DFT results

| compound | system | theory | remark | band position (harmonic approximation) [cm⁻¹] |
|---|---|---|---|---|
| hydroxylated α-cristobalite SiO2(101) (single silanols, 4.9 OH/nm²) | band of the bend of CH bonded to two C and Ir (the 6th highest in wavenumber of 8 such; one mode per cell) at the reacting site after the step O-H* + Ir(EtCp)(cod) → O-Ir(cod)* + EtCpH (cod = 1,5-cyclooctadiene), computational cell 1.6 nm² in area | DFT-PBEsol | such values missed their lab check in r2SCAN+rVV10; another conformer than in r2SCAN+rVV10; the product may have lower forms | 920 |